According to PET-OMat-S (machine-learned potential), TaMnRuAl [F$\bar{4}$3m, #216] ((001)-plane biaxial strain: -0.5%) has an energy relative to the unstrained cell of 0.721 meV/atom and a mean in-plane stress, positive in tension of -1.562 GPa.
At the PET-OMat-S (machine-learned potential) level, a nanosheet of NbW$_{2}$S$_{5}$Se (+1.5% uniaxial strain along the shortest lattice vector) shows an energy relative to the unstrained cell of 2.129 meV/atom and a uniaxial stress, positive in tension of 1.494 N/m.
At the PET-OMat-S (machine-learned potential) level, InGaP2 [Cm] (+1.5% uniaxial strain along [100]) shows an energy relative to the unstrained cell of 1.733 meV/atom and a uniaxial stress, positive in tension of 1.533 GPa.
At the PET-OMat-S (machine-learned potential) level, spinel CdIn$_{2}$Se$_{4}$ (+2.4% strain applied along the [111] axis) shows an energy relative to the unstrained cell of 3.354 meV/atom and a uniaxial stress, positive in tension of 1.650 GPa.